- MoF6 adsorbed on the Si-terminated (112) surface of tetragonal MoSi2 precovered with Si at 16.9 nm⁻², slab cell with a surface area of 1.24 nm²: rev-vdW-DF2 (remark: the layer rearranges into a lower form than its reference; the layer has a lower arrangement that the search missed) shortest F-Si distance (adsorbate F, surface Si) 1.71 Å, largest Mo-F bond length inside the adsorbate 2.29 Å
- gas-phase dissociation InCl2(OEt) → InCl(OEt) + Cl: CCSD(T)//ωB97X-D3(BJ) (remark: not checked against measurements) D_0 3.74 eV
- single Ta atom on a suspended 1T-PtSe2 monolayer containing a single Pt vacancy: r2SCAN+rVV10 (remark: this method missed its lab check; the atom pulls one of the sheet's from its place; a much deeper state that heals the lattice may be missing) binding strength at the deepest site, measured from the isolated atom (positive if bound) 12.33 eV, lowest-energy-site energy with respect to bulk tantalum -4.02 eV
- gaseous B(SiH3)3, name: tris(silyl)borane: ωB97X-D3(BJ) E_ZPE 2.134 eV
- aqueous Si-Br scission on post-halogen-etch Si (SiH(SiH3)2-Br cluster) with F⁻ as the attacking species, 3 additional explicit water molecules, 1 M etchant, associative mechanism: LC-ωPBE-D3(BJ)/SMD//B3LYP-D4 (remark: this method missed its lab check; no saddle was found, so a constrained structure stands in for it) Gibbs free energy of the first transition state (Si-F bond formation) relative to the separated reactants at 25 °C 34.0 kJ/mol, free energy of the second transition state (Si–Br bond breaking) relative to the isolated reactants at 25 °C 0.0 kJ/mol
- amorphous indium gallium zinc oxide with an atomic ratio of In:Ga:Zn = 5:1:3, O atom (bonded to 2 Ga and 1 Zn; 2.96 Å from the defect) at an O vacancy holding one H (charge +1; as H on metal; the missing O was bonded to 1 Ga and 2 Zn; nearest metals Ga at 1.9 Å, Zn at 2.0 Å, Zn at 2.3 Å, In at 3.0 Å and Ga at 3.4 Å): r²SCAN (remark: such values missed their lab check; a learned potential made the glass) nuclear quadrupole coupling constant C_Q of ¹⁷O 5.71 MHz, quadrupolar asymmetry 0.33
- monoclinic P21/c ZrO2, in-plane lattice fixed to the polar phase's (001) plane at 0% biaxial strain, most stable orientation of this phase: GGA-PBEsol (remark: not checked against measurements) tr(ε^S)/3 (static, relative) 20.7, out-of-plane static permittivity at fixed strain, long axis along the film normal and twofold axis in plane 17.0, average high-frequency dielectric constant ε_∞ 5.34, smallest principal component of the clamped static dielectric tensor 16.8, intermediate principal component of the static permittivity tensor (clamped) 22.1, maximum principal static dielectric constant, strain-clamped 23.2
- isolated neutral S–S atom pair, lowest state found, E(AB) − E(A) − E(B): scalar-relativistic ωB97M-V (remark: not checked against measurements) interatomic potential at 1.6 Å -2.373 eV, interatomic potential at 1.8 Å -4.427 eV
- substitutional In at the Co site 0.2 Å below the Al/Co-terminated CoAl(110) surface, off-site relaxation of In: rev-vdW-DF2 (remark: this method missed its lab check on pure metals) In_Co defect formation energy with chemical potentials from gas-phase InH3 minus 3/2 H2 for In and the ferromagnetic elemental solid for Co -2.19 eV, energy of segregation from the corresponding site 4.1 Å deep to this site (negative if favorable) -3.69 eV
- 4H-SiC (P63mc), As on Si's site next to interstitial H, 4H polytype, charge +1, spin 1/2, on the quasi-cubic site of Si, about Cs symmetry, nucleus: H with 1 C at 1.13 Å, part of the defect, 3.51 Å from the atom with the most spin: HSE (remark: this charge is never the stable one) isotropic ¹H HFCC a_iso 278 MHz, ¹H anisotropic hyperfine constant b (A∥ = a + 2b) 1.98 MHz, net spin within the atom's Voronoi cell 0.116 electrons, l = 0 projected spin population in the atom's PAW sphere 0.068 electrons, p-projected spin magnetization within the atom's PAW sphere -0.001 electrons
- electron-attachment-induced cleavage of vapor-phase SiHClBrI into neutral SiHClBr and the atomic iodine anion: CCSD(T)//ωB97X-D3(BJ) (remark: not checked against measurements) thermochemical threshold at 0 K 0.13 eV
- dissociative attachment process e + MnI(CO)5 → I + Mn(CO)5⁻ in the gas phase: B2GP-PLYP-D3(BJ)//ωB97X-D3(BJ) (remark: not checked against measurements; the double hybrid and the other functionals disagree) thermochemical threshold at 0 K -1.90 eV
- amorphous HfO2 on amorphous InGaZnO4, O atom (bonded to 3 Hf at 2.09 to 2.22 Å and 1 Zn at 2.17 Å; 1.5 Å into the amorphous HfO2 from the interface) in a stack: r2SCAN ΔSCF on HSE06 geometries (remark: atoms' shifts narrowly missed their lab check; one small model of the interface; the band offset between the layers probably has the wrong sign) O 1s core-electron binding energy shift (ΔCEBE), with the a-InGaZnO4 interior average set to zero -0.29 eV
- gas-phase dissociative ionization e⁻ + Si(NMe2)3(OMe) → Si(NMe2)3 + OCH3⁺ (rearranged) + 2 e⁻: ωB97M-V//ωB97X-D3(BJ) (remark: not checked against measurements) thermochemical threshold at 0 K 12.41 eV
- SiF3 adsorbed on Ni/Si-terminated NiSi(010) (axes b < a < c): rev-vdW-DF2 (remark: this method missed its lab check) E_f [HF(g)/SiH4(g)/H2(g) reference] -4.53 eV
- amorphous SiO2 surface bearing 4.1 OH groups per nm², (1-ethyl-1,4-cyclohexadiene)(ethylbenzene)ruthenium adsorbed on a full inhibitor layer of trimethoxy(propyl)silane (bound by Si(nPr)(OMe)3 + H* → SiC5H13O2* + CH4O; 2.8 per nm²), less one molecule per cell,, in-plane cell area 1.45 nm²: transition-state theory on r2SCAN+rVV10 (remark: not checked against measurements; one patch of a glass that a learned potential made; the slab has a lower form; with estimated vibrations) molecular desorption activation energy from the local Arrhenius slope at 250 °C 0.91 eV, log10(ν_des / s⁻¹) for desorption of the intact molecule at 250 °C 19.1, log10(k_des/s⁻¹) for molecular desorption at 150 °C 8.2, log10(k_des/s⁻¹) for molecular desorption at 250 °C 10.3, log10(k_des/s⁻¹) for molecular desorption at 350 °C 11.7